First-principles data

At the r²SCAN with semicore states level, the 18 In atoms in amorphous In-Zn mixed oxide with a molar In-to-Zn ratio of 1:3 (defect-free, quenched sample 7) (remark: such values missed their lab check, which had only other elements; a learned potential made the glass) shows an average magnitude of the ¹¹⁵In quadrupole coupling constant C_Q over all In atoms of 202 MHz, a mean abs(C_Q) of ¹¹⁵In (10 sites, In–O CN = 5) of 208 MHz and a mean abs(C_Q) of ¹¹⁵In (7 sites, In–O CN = 6) of 193 MHz.
At the LAK on r²SCAN geometries level, the 72 In atoms in glassy In₂O₃ (defect-free, quenched sample 5) (remark: such values missed their lab check, which had only other elements; a learned potential made the glass) shows an average magnitude of the ¹¹⁵In quadrupole coupling constant C_Q over all In atoms of 193 MHz, a mean abs(C_Q) of ¹¹⁵In (24 sites, In–O CN = 5) of 202 MHz and a mean abs(C_Q) of ¹¹⁵In (46 sites, In–O CN = 6) of 185 MHz.
According to r²SCAN with semicore states, the 24 In atoms in amorphous multicomponent oxide with In, Ga and Zn cations in a mole ratio of 2:3:1 (defect-free, quenched sample 8) (remark: such values missed their lab check, which had only other elements; a learned potential made the glass) has an average magnitude of the ¹¹⁵In quadrupole coupling constant C_Q over all In atoms of 221 MHz, a mean abs(C_Q) of ¹¹⁵In (10 sites, In–O CN = 5) of 250 MHz and a mean abs(C_Q) of ¹¹⁵In (13 sites, In–O CN = 6) of 205 MHz.